DFT results

According to DFT-PBEsol, LaPtAl [#62] has a length of lattice vector a of 7.228 Å, a lattice constant b of 4.499 Å, a cell parameter along the c axis of 7.797 Å, a calculated density of 9.456 g/cm³, an average nearest-neighbour interatomic distance of 2.705 Å and a shortest interatomic distance d_min of 2.601 Å.

According to DFT-r2SCAN, La substituting for Y in YF3 [P-3c1] (1 in 6) has a length of lattice vector a of 6.846 Å, a cell parameter along the c axis of 7.014 Å, an average nearest-neighbor distance at the 9-coordinate dopant site of 2.458 Å and a relative change in volume per atom of 3.403 %.

According to DFT-r2SCAN, ordered Cd0.75Zn0.25S0.5Te0.5 [#6] has a length of lattice vector a of 6.100 Å, a lattice constant b of 4.320 Å and a cell parameter along the c axis of 8.605 Å.

According to DFT-r2SCAN, Pt2Au2Cu3 [P-1] has a length of lattice vector a of 2.796 Å, a lattice constant b of 6.030 Å and a cell parameter along the c axis of 6.710 Å.

At the r2SCAN+D3(BJ) level, SnPtSe4 [#164] shows a length of lattice vector a of 3.773 Å and a cell parameter along the c axis of 22.89 Å.

At the DFT-r2SCAN level, V2AuS4 [#44] shows a length of lattice vector a of 3.204 Å, a lattice constant b of 14.90 Å, a cell parameter along the c axis of 5.564 Å, a calculated density of 5.338 g/cm³, an average nearest-neighbour interatomic distance of 2.319 Å and an average bond length from Au to its 2 closest atoms of 2.289 Å.

At the DFT-PBEsol level, YAu4Zn3 [R-3m] shows a length of lattice vector a of 4.398 Å, a cell parameter along the c axis of 25.09 Å, a calculated density of 12.72 g/cm³, an average nearest-neighbour interatomic distance of 2.683 Å and a shortest interatomic distance d_min of 2.618 Å.

According to DFT-r2SCAN, NiBF5 [#15] (remark: not the ground state) has a length of lattice vector a of 7.328 Å, a lattice constant b of 7.042 Å and a cell parameter along the c axis of 7.165 Å.

At the DFT-r2SCAN level, Fe_Ta in Ca2Ta2O7 [#227] (1 in 8) shows a length of lattice vector a of 10.35 Å, an average nearest-neighbor distance at the 6-coordinate dopant site of 1.855 Å and a relative change in volume per atom of -2.298 %.

At the DFT-HSE06 level, Ra2LuSbO6 [#225] shows a length of lattice vector a of 8.444 Å.

At the DFT-r2SCAN level, Mo2Ir3Rh3 [#187] shows a length of lattice vector a of 5.481 Å and a cell parameter along the c axis of 4.364 Å.

At the DFT-r2SCAN level, ordered Cd0.125Zn0.875S0.75Te0.25 [#8] shows a length of lattice vector a of 13.72 Å, a lattice constant b of 7.983 Å and a cell parameter along the c axis of 6.532 Å.

According to DFT-r2SCAN, S_P in Pd5CdP [#123] (1 in 4) has a length of lattice vector a of 3.942 Å, a cell parameter along the c axis of 6.991 Å, an average nearest-neighbor distance at the 8-coordinate dopant site of 2.440 Å and a relative change in volume per atom of 0.287 %.

According to DFT-r2SCAN, Ta3MoAsP3 [#38] has a length of lattice vector a of 3.297 Å, a lattice constant b of 6.669 Å and a cell parameter along the c axis of 11.53 Å.

According to DFT-PBEsol, IrCo2 [#12] has a length of lattice vector a of 9.264 Å, a lattice constant b of 2.606 Å, a cell parameter along the c axis of 6.038 Å, a calculated density of 14.65 g/cm³, an average nearest-neighbour interatomic distance of 2.479 Å and an angle between the a and c axes of the conventional cell of 105.3 degrees.

According to DFT-r2SCAN, SiGe [C2] has a length of lattice vector a of 12.40 Å, a lattice constant b of 5.548 Å and a cell parameter along the c axis of 8.770 Å.

According to DFT-r2SCAN, Ac3O4I [#123] has a length of lattice vector a of 4.275 Å and a cell parameter along the c axis of 10.17 Å.

At the DFT-r2SCAN level, S_N in W2N [#194] (1 in 8) shows a length of lattice vector a of 2.885 Å, a cell parameter along the c axis of 10.37 Å, an average nearest-neighbor distance at the 6-coordinate dopant site of 2.293 Å and a relative change in volume per atom of 2.851 %.

According to DFT-r2SCAN, Pb2AuI7 [#2] has a length of lattice vector a of 4.641 Å, a lattice constant b of 7.679 Å and a cell parameter along the c axis of 12.46 Å.

According to DFT-r2SCAN, TiPd3 [I4/mmm] has a length of lattice vector a of 3.906 Å, a cell parameter along the c axis of 7.783 Å, a calculated density of 10.27 g/cm³, an average nearest-neighbour interatomic distance of 2.757 Å and a shortest interatomic distance d_min of 2.757 Å.

According to DFT-r2SCAN, C_N (site 1 of 8) in ordered In0.25Ga0.375Al0.375N [#160] (12.5% C) has a length of lattice vector a of 3.013 Å, a cell parameter along the c axis of 60.37 Å, an average nearest-neighbor distance at the 6-coordinate dopant site of 2.188 Å and a relative change in volume per atom of 1.433 %.

According to DFT-r2SCAN, YNiIn [#189] has a length of lattice vector a of 7.393 Å, a cell parameter along the c axis of 3.806 Å, a calculated density of 7.256 g/cm³, an average nearest-neighbour interatomic distance of 2.787 Å and a shortest interatomic distance d_min of 2.665 Å. Experiment gives YNiIn (P-62m) a = 7.486, c = 3.784 Å (Fe2P type).

According to DFT-r2SCAN, Zr4Sn2CN [#164] has a length of lattice vector a of 3.341 Å, a cell parameter along the c axis of 14.63 Å, a calculated density of 7.379 g/cm³, an average nearest-neighbour interatomic distance of 2.492 Å and a shortest interatomic distance d_min of 2.293 Å.

According to DFT-r2SCAN, Sr_Ba in Ba3Ru4Ga4 [#217] (8.33% Sr) has a length of lattice vector a of 7.906 Å, an average nearest-neighbor distance at the 8-coordinate dopant site of 3.220 Å and a relative change in volume per atom of -0.388 %.